Calculated properties

GaAl5As2P4 (Pm, monoclinic) by PET-OMAD-S (machine-learned potential) → formation energy -0.5 eV/atom
scandium gallium nitride Sc4GaN5 (C2/m, monoclinic) by PBEsol → formation energy -1.7 eV/atom
gallium indium oxide GaInO3 (R3c, rhombohedral) by PBE+D3(BJ) (remark: doubtful: it includes the strain energy of another functional's geometry) → formation energy -1.7 eV/atom
lanthanum nickel aluminum antimonide LaNiAlSb (Pmn2_1, orthorhombic) by SevenNet-l3i5 (machine-learned potential) → formation energy -0.6 eV/atom
Cs4IBr3 (Im-3m, cubic) by MS2 → formation energy -1.9 eV/atom
h-BN-type MgO by LAK (remark: doubtful: it includes the strain energy of another functional's geometry) → formation energy -3.0 eV/atom [lab value: MgO (Fm-3m): formation enthalpy = -601.5 kJ/mol (298.15 K)]
YScTa2O8 (P2) by PBEsol → formation energy -3.3 eV/atom
mercury zinc selenide Hg4ZnSe5 (R3m, rhombohedral) by PBEsol → formation energy -0.3 eV/atom
yttrium tantalum niobium oxide Y2TaNbO8 (P-1, triclinic) by PBE → formation energy -3.2 eV/atom
titanium molybdenum nitride TiMoN2 (P-6m2, hexagonal) by PBE (remark: doubtful: it includes the strain energy of another functional's geometry) → formation energy -1.2 eV/atom
Re2Mo2S3Se2Te3 (Cm, monoclinic) by PBE+D3(BJ) → formation energy -0.4 eV/atom
Ru2Ni2SnGeSi2 (Pm, monoclinic) by SevenNet-l3i5 (machine-learned potential) (remark: doubtful: it relaxed to a cell whose proportions differ from the given one's by over 8%) → formation energy -0.4 eV/atom
hafnium platinum sulfide HfPtS4, sheet by PET-MAD-S 1.6+D3(BJ) (machine-learned potential) → formation energy -1.1 eV/atom
inverse perovskite Rb3AuO by PBE → formation energy -0.7 eV/atom
BiSbSeTe2 (R3m) by PET-OMat-S+D3(BJ) (machine-learned potential) → formation energy -0.2 eV/atom
PtSeTe (P3m1, trigonal) by PBEsol → formation energy -0.4 eV/atom
tantalum niobium tungsten silicide TaNbW2Si8 (P-1, triclinic) by PET-MAD-S 1.6 (machine-learned potential) → formation energy -0.4 eV/atom
LaYO2I2 (Imma) by LDA (remark: doubtful: it includes the strain energy of another functional's geometry) → formation energy -3.2 eV/atom
calcium lead tin antimonide Ca2Pb3SnSb2 (P-4m2, tetragonal) by PBE → formation energy -0.4 eV/atom
Pb4SnTeS4 (Cm, monoclinic) by MACE-MPA-0 (machine-learned potential) → formation energy -0.5 eV/atom
NaKCl2 (Cmcm) by PET-MAD-S 1.6 (machine-learned potential) → formation energy -2.0 eV/atom
PdNiGeSi (Pmm2) by PBE → formation energy -0.3 eV/atom
Pb5S3SeTe (R3m, rhombohedral) by LDA (remark: doubtful: it includes the strain energy of another functional's geometry) → formation energy -0.5 eV/atom
intermetallic Co2CuAu3In6 (P2/m, monoclinic) by LDA (remark: doubtful: it includes the strain energy of another functional's geometry) → formation energy 0.0 eV/atom
Mg3Cd3Te5S (P31m, trigonal) by LDA (remark: doubtful: it includes the strain energy of another functional's geometry) → formation energy -0.6 eV/atom
intermetallic Cu2Al3 (P-3m1, trigonal) by r²SCAN (remark: doubtful: it includes the strain energy of another functional's geometry) → formation energy -0.2 eV/atom
TaMoS2Se2 (Cm, monoclinic) by PBE+D3(BJ) → formation energy -0.9 eV/atom
AlB3N2P2 (Imm2) by PET-OMat-S (machine-learned potential) → formation energy -0.3 eV/atom
titanium tin selenide TiSnSe4 (C2/m, monoclinic), sheet, 1 ML by PBE+D3(BJ) → formation energy -0.6 eV/atom
hafnium tantalum niobium nitride HfTa4NbN6 (Cm, monoclinic) by SevenNet-0 (machine-learned potential) → formation energy -1.2 eV/atom
Cd6S3TeSe2 (P31m, trigonal) by PET-OMat-S (machine-learned potential) → formation energy -0.6 eV/atom
indium gallium selenide InGaSe2 (R3m, rhombohedral) by PET-OMat-S (machine-learned potential) (remark: doubtful: it includes the strain energy of another functional's geometry) → formation energy -0.5 eV/atom